Calculated properties

compound; method; interface binding energy [meV Å⁻²]; interlayer distance [angstrom]; interface dipole energy [eV]
bilayer with MoTeS on top of HfNI; r²SCAN+rVV10; 16.7; 3.58; 0.141